Computed values

formula	space group	functional	volume [Å³ per atom]
TaFe2B4	No. 71	SevenNet-0 (machine-learned potential)	8.8